Formula & Space group & Theory & E_form [eV per atom] \\
\hline
Ti2CP & P63/mmc & r²SCAN & -1.1 \\
Tb4Co2C3 & P2/m & r²SCAN & -0.4 \\
AuSbTe & P2₁/c, monoclinic & r²SCAN+rVV10 & -0.1 \\
Hf4MnFe3 & P4/mmm & r²SCAN & -0.1 \\
ScYSb₂ & Pmmn, orthorhombic & r²SCAN+rVV10 & -1.3 \\
PtBaSi₃ & I4mm, tetragonal & r²SCAN & -0.6 \\
AgRbSb₂S₄ & C2/c, monoclinic & r²SCAN+rVV10 & -0.6 \\
AlZnB & P-3m1, trigonal & r²SCAN & 0.0 \\
K₂Fe(SO₄)₂·2H₂O & P-1, triclinic & r²SCAN+U & -1.7 \\
Pt₃Pd₄Zr & Immm, orthorhombic & r²SCAN & -0.6 \\
Ca₅Sr₇ & Cmmm, orthorhombic & r²SCAN & 0.0 \\
C₆H₁₈AsO₆P₃S₆ & P-1, triclinic & r²SCAN+rVV10 & -0.5 \\
Bi₂Ti₆N & P-3m1, trigonal & r²SCAN & -0.6 \\
BiSrSb & P2₁/m, monoclinic & r²SCAN+rVV10 & -0.8 \\
Sc3Ag2Ga4 & C2/m & r²SCAN & -0.5 \\
Sr2Zn2O2TeS & P3m1 & r²SCAN & -1.9 \\